First-principles data

Formula & Symmetry & System & Theory & Remark & Result \\
\hline
MoB & Cmcm & on the lattice of NbB & PBE & - & D(E) averaged from about 0.2 eV below to about 0.2 eV above EF 0.533 states/eV per atom; mean Fermi speed 5.022 10⁵ m/s \\
NbTaC2 & R-3m & on the lattice of ZrTaC2 & PBEsol & - & D(E) averaged from about 0.2 eV below to about 0.2 eV above EF 0.369 states/eV per atom; mean Fermi speed 7.035 10⁵ m/s \\
B2 RhMg & - & - & PBEsol & doubtful & D(E) averaged from about 0.2 eV below to about 0.2 eV above EF 0.617 states/eV per atom; mean Fermi speed 6.006 10⁵ m/s \\
Pd-Ag compound Pd₂Ag₃ & #164 & - & PBEsol & doubtful & D(E) averaged from about 0.2 eV below to about 0.2 eV above EF 0.372 states/eV per atom \\